According to r2SCAN+rVV10//rev-vdW-DF2, CH3 adsorbed on Mo(110) precovered with 1.1 PhMe per nm² (1.75 nm² of surface per periodic cell) (remark: the same calculation in rev-vdW-DF2 missed its lab check on clean surfaces; the clean surface's cell may differ in width) has a change in adsorption energy from the clean surface (positive if weaker) of 0.03 eV.